Calculated properties

ScRuIrSi2 (I-4m2) by r²SCAN => Si 3p electron count per atom (filled states) 2.9, centre of gravity of the occupied Si 3p states with respect to the Fermi energy -4.26 eV
CeMgPdGe2 (I-4m2, No. 119) by HSE => calculated bandgap energy 0.0 eV
Y2ZnIn2 (C2/m, No. 12) by r²SCAN => incompressibility 68 GPa
K2InPuBr6 (P2_1/c, No. 14) by r2SCAN+U => size of the In NMR quadrupolar coupling CQ 26.2 MHz, max. NQR freq. (In) 4.31 MHz